InScO<sub>3</sub> [No. 161] by DFT-LDA → elastic constant C33 241.3 GPa, elastic constant C44 75.47 GPa, Poisson's ratio (Hill average) 0.328, longitudinal speed of sound in a polycrystal 7.032 km/s, transverse speed of sound in a polycrystal 3.556 km/s, elastic Debye temperature 520.3 K
AlCuNi [No. 107] by DFT (PBE) → elastic constant C33 181.5 GPa, elastic constant C44 106.8 GPa, Poisson's ratio (Hill average) 0.384
Hf5TiN6 [P4/mmm] by DFT (PBEsol) → elastic constant C33 618.2 GPa, elastic constant C44 129.1 GPa, Poisson's ratio (Hill average) 0.249
ReVB<sub>4</sub> [No. 187] by DFT (PBEsol) → elastic constant C33 871.2 GPa, elastic constant C44 270.6 GPa